Simulation summary

crystal; symmetry; case; method; remark; result
Hf3PtS8; -; neutral vacant Hf site (site 1 of 2) in a sheet, 36-atom supercell, referenced to the pure elements; r2SCAN+SOC; doubtful: it includes the strain energy of another functional's geometry; energy of formation 8.05 eV
IrB3; P-6m2; (11-20) surface, 7.3 Å thin film; PBEsol; -; surface energy γ 2.27 J m-2
betaII-Li2FeSiO4; -; Cu on the Fe site, substitution level 1/4; HSE06; doubtful; calculated widest band gap in the vicinity of the Fermi level 1.714 eV
FeCu2Al4; I4/mmm; -; HSE06; -; "density of electronic states g(E) within roughly 0.4 eV on either side of the Fermi level 0.351 states/eV per atom; Hill-averaged shear modulus GH 75.68 GPa; VRH-averaged elastic modulus E 188.7 GPa; C11 241.8 GPa; C12 50.39 GPa; C13 83.84 GPa"
Ti6CN2O3; C2/m; -; PBEsol; -; Debye temperature from elastic constants 800.3 K
TaNbMo2; P4/mmm; W on the Mo site, 12.5% W doping; HSE06; -; density of electronic states g(E) within roughly 0.4 eV on either side of the Fermi level 0.631 states/eV per atom
Co3CuAl4; P4/mmm; (110) surface, 4.0 Å thin film; BEEF-vdW; -; density of electronic states g(E) within roughly 0.2 eV on either side of the Fermi level 1.002 states/eV per atom
Pb2SrCaTe4; P2/m; -; r2SCAN; -; bulk modulus B 40 GPa
CaLa2Se4; P2/m; neutral Se vacancy (5-fold site), 28-atom cell; r2SCAN; -; "average outward displacement of the defect's nearest neighbors 0.093 Å; maximum displacement of a host atom from its unrelaxed position 0.178 Å"
SrAu2Ga2; P4/nmm; neutral C interstitial defect, 30-atom supercell, referenced to the pure elements; r2SCAN; -; energy of formation 2.73 eV
Ca5P3H; P63/mcm; neutral vacant Ca site (5-fold site), 36-atom supercell, referenced to the pure elements; PBEsol; -; energy of formation 3.76 eV
PbN3Cl; P21/m; neutral vacant N site (site 3 of 3), periodic cell with 40 atoms; HSE06; -; "calculated widest band gap in the vicinity of the Fermi level 2.668 eV; calculated HOMO-LUMO energy gap ΔEHL 0.980 eV; total spin magnetic moment of the cell 1 μ_B; largest local spin magnetic moment μ_spin 0.174 μ_B"
Ag4Zn2Al; Cmmm; neutral antisite Zn on the Al sublattice, periodic cell with 28 atoms; PBEsol; -; "average outward displacement of the defect's nearest neighbors -0.002 Å; maximum displacement of a host atom from its unrelaxed position 0.057 Å"
RuNi2Ga3; P4/mmm; Al on the Ni site, substitution level 1/8; LDA; -; density of electronic states g(E) within roughly 0.4 eV on either side of the Fermi level 0.425 states/eV per atom
KCrO2; P63/mmc; (11-20) surface, 4.6 Å film; PBEsol+DMFT; not the ground state; calculated band gap 1.07 eV
Mn3Al8CdSi; P1; dopants close together; HSE06; doubtful: the moment doesn't fit the electron count, so bands are partly filled on this k-mesh; "calculated HOMO-LUMO energy gap ΔEHL 0.000 eV; total spin magnetic moment of the cell 13.09 μ_B; largest local spin magnetic moment μ_spin 3.068 μ_B"